{"formula": "Ba₃SrGa₄Si₄", "sg": "P-6m2, #187", "case": "under uniaxial strain of -2.25% in the [0001] direction", "xc": "DFT (r2SCAN)", "volume per atom [Å3/atom]": 25.7}
{"formula": "GeH₃Cl", "sg": "Cmc2₁, #36", "case": "P = 6 GPa", "xc": "rVV10", "volume per atom [Å3/atom]": 12.1}